Simulation summary

L12 MnZn3 (Pm-3m), (111) surface, 8.8 Å film | PBE (remark: not the ground state) | E<sub>vac</sub> − E<sub>F</sub>: 4.37 eV
orthorhombic WMo (#65), (100) slab, 11.1 Å film | PBE | near-Fermi-level density of states (DOS, window half-width ≈ 0.2 eV): 0.913 states/eV per atom
orthorhombic WMo<sub>3</sub>S<sub>8</sub> (#25) | r2SCAN | calculated electronic band gap: 0.97 eV
trigonal WMoTe<sub>4</sub> (#164), tellurium-site antimony (site 3 of 4), 1 in 24 | r2SCAN | calculated largest energy gap near the Fermi level: 0.576 eV | calculated gap between the highest occupied and lowest unoccupied levels: 0.000 eV